Crystal	Space group	System	Functional	Result
wurtzite GaN	P6_3mc, hexagonal	arsenic–calcium complex (As_N–Ca_Ga), charge 0, spin 1/2, about C3v symmetry, nucleus: Ga with 4 N at 1.92 to 2.02 Å, 5.06 Å from the atom with the most spin, mean of 3 alike	HSE06	nuclear quadrupole coupling constant (NQCC) of gallium-69 16.2 MHz; asymmetry parameter η 0.38; local spin population from Voronoi analysis 0.001 electrons; site-projected net spin of p character (PAW sphere) 0.001 electrons; d contribution to the site's PAW-sphere spin magnetisation 0.001 electrons
β-Ga2O3	C2/m, monoclinic	lithium–zinc complex (Li_Ga–Zn_Ga), charge 0, spin 1/2, on the Ga site with 4 O at a mean 1.84 Å and the Ga site with 4 O at a mean 1.84 Å, about C1 symmetry, nucleus: Ga with 4 O at 1.83 to 1.86 Å, 3.2 Å from the atom with the most spin	DD-PBE0 on HSE06 geometries	nuclear quadrupole coupling constant (NQCC) of gallium-69 -15.4 MHz; local spin population from Voronoi analysis -0.003 electrons